learned potential, on a structure that it relaxed and DFT didn't predicts that the (010) MgNiIr5CdB2 surface in Cmmm, No. 65 (slab: large) has a ML-potential ΔE_ads(H2O) on the ML-relaxed, not DFT-relaxed, structure of -0.72 eV, a ML-potential ΔE_ads(NH3) on the ML-relaxed, not DFT-relaxed, structure of -1.25 eV and a ΔΔE_ads(H2O − NH3) (relaxed and evaluated with the same ML potential, not DFT-relaxed) of 0.52 eV.

r2SCAN meta-GGA gives Pt3GeO8 in C2/m, No. 12 a calculated E_gap of 0.82 eV.

DFT (PBEsol) predicts that Zr3Sb in P42/n has a calculated E_gap of 0.00 eV.

HSE06 hybrid DFT predicts that ordered Ba0.2Ca0.8Te in R-3m, No. 166 has a calculated E_gap of 2.10 eV.

HSE06+D3 gives Sb2S3 (antimony sulfide) in R-3m, No. 166 a net magnetic moment μ of 0.00 μB per atom.

r2SCAN meta-GGA gives ScZr2NbN4 in I-4m2 a density of 6.79 g/cm^3, an energy relative to competing phases of 90 meV per atom, an E_coh of 6.95 eV per atom and a density of states at the Fermi level of 0.31 per eV per atom.

HSE06 hybrid DFT gives Ba6Sr4V6O25 in P1 a calculated E_gap of 3.73 eV.

r2SCAN meta-GGA gives the (20-23) BaAuGe surface in P63/mmc, No. 194 a surface energy of 0.69 J m-2.

r2SCAN+rVV10 gives the (0001) Ba5Ru2O9I2 surface in R-3m, No. 166 an ionization potential of 5.47 eV.

HSE06 hybrid DFT gives Ca2Y2O5 in P63mc a calculated direct band gap of 5.68 eV.

r2SCAN+rVV10 predicts that half-Heusler ZrPtPb has a heat of formation of -0.87 eV per atom.

G₀W₀@r2SCAN predicts that ordered Ba0.5Sr0.5I2 in P212121, No. 19 (start: r²SCAN) has a smallest direct quasiparticle gap from G0W0 on top of r2SCAN of 6.04 eV and an energy difference between the lowest direct and fundamental quasiparticle gaps (G₀W₀, r²SCAN starting point) of 0.00 eV.